Task: estimate the DFT-PBE result for LaNiAs [P63/mmc].
Answer: maximum atom-resolved spin moment 0.000 μB

Task: estimate the PBEsol+U result for MnLi$_{2}$O$_{2}$ [P-3m1].
Answer: maximum atom-resolved spin moment 4.657 μB

Q: What does PBE+U give for Ba4VMo2O12 [C2/m]?
A: The maximum atom-resolved spin moment is 1.020 μB.

Q: What does DFT (LDA) give for CdMnSeTe [Cm] (-0.75% uniaxial strain along [100])?
A: The maximum atom-resolved spin moment is 4.168 μB.

Q: What does PBE+U give for Cs2Mn2Ge2O7 [P-31m]?
A: The maximum atom-resolved spin moment is 4.630 μB.

Q: What does DFT (LDA) give for CdPb3Cu2O6 [P4mm] (remark: doubtful)?
A: The maximum atom-resolved spin moment is 0.001 μB.

Task: estimate the SCAN result for HfTi2VO8 [Cmmm].
Answer: maximum atom-resolved spin moment 0.946 μB

Q: What does rev-vdW-DF2 give for MnCl2 [C2/m] (-1.2% biaxial strain in the (001) plane)?
A: The maximum atom-resolved spin moment is 4.392 μB, the energy difference ΔE with respect to the unstrained lattice is 1.827 meV/atom and the ⟨σ$_{∥}$⟩ (tension positive) is -0.925 GPa.

Q: What does DFT (r2SCAN) give for Fe$_{3}$TeO$_{6}$ [R-3]?
A: The maximum atom-resolved spin moment is 3.660 μB.

Task: estimate the PBE0 result for MnCsH$_{3}$ [Pm-3m].
Answer: maximum atom-resolved spin moment 4.456 μB

Q: What does DFT (r2SCAN) give for FeCuRb$_{2}$F$_{6}$ [I4/mmm]?
A: The maximum atom-resolved spin moment is 4.190 μB.

Task: estimate the DFT (r2SCAN) result for Sr3Cr2O6 [R-3c].
Answer: maximum atom-resolved spin moment 2.800 μB

Q: What does DFT (r2SCAN) give for FeBaF$_{5}$ [P2$_{1}$2$_{1}$2$_{1}$]?
A: The maximum atom-resolved spin moment is 4.260 μB.

Q: What does hybrid DFT (HSE06) give for Gd2CF2 [P-3m1]?
A: The maximum atom-resolved spin moment is 6.867 μB.

Q: What does DFT (r2SCAN) give for MnLiCO$_{4}$ [Pnma]?
A: The maximum atom-resolved spin moment is 3.740 μB.

Q: What does PBE+U give for Co$_{7}$InO$_{12}$ [Im-3]?
A: The maximum atom-resolved spin moment is 1.970 μB.